Computed values

Pb2SnS2Te (P-3m1), at 4 GPa | DFT-HSE06 | calculated energy band gap 0.30 eV
BaBi2O6 (P-31m) | HISS | calculated energy band gap 3.60 eV; vs observed: optical gap 2.6 eV (diffuse reflectance)
BeZn3S3Se (R3m) | RS-DDH | calculated energy band gap 3.22 eV
InB4N5 (Imm2) | DFT-PBEsol | calculated energy band gap 1.77 eV
BaVPO6 (P312) | evGW0@PBEsol | calculated energy band gap 3.94 eV
Sr5TeSe4 (I4/mmm), at 1 GPa | DFT-HSE06 | calculated energy band gap 2.68 eV
TiIrCoGe (I-4m2), uniaxially strained by +1% along [001] | DFT-HSE06 | calculated energy band gap 0.00 eV
TiGe3O8 (P2/m) | TPSSh | calculated energy band gap 2.47 eV
ScAlN2 (P3m1), uniaxially strained by -1.5% along [11-20] | GW (G0W0@r²SCAN) | calculated energy band gap 4.46 eV
Ca2Co3Au (R-3m), biaxially strained by -2% in the (10-10) plane | DFT-HSE06 | calculated energy band gap 0.00 eV
ZnYAl4 (P-3m1), at the lattice parameters of MgYAl4 | DFT-HSE06 | calculated energy band gap 0.00 eV
hexagonal Ga2S3 (P61), +1% biaxial strain in the (11-20) plane | DFT-r2SCAN | calculated energy band gap 2.25 eV; vs observed: unstrained Ga2S3 (Cc): band gap 3.2 eV